Simulation summary

Ir9Pt [P-6m2] by WC => DOS near EF (about ±0.2 eV) 1.234 states/eV per atom
Ba2IrO4 [I4/mmm], +2% biaxial strain in the (001) plane by LDA => DOS near EF (about ±0.2 eV) 0.548 states/eV per atom, strain-induced change in total energy 10.95 meV atom⁻¹, mean in-plane stress σ∥ (positive = tensile) 5.915 GPa
Ni2Mo3Ru3 [No. 99], in the W3Mo3Ni2 lattice by MS0 => DOS near EF (about ±0.2 eV) 0.684 states/eV per atom
Ag8Au [No. 139] by r²SCAN => DOS near EF (about ±0.2 eV) 0.264 states/eV per atom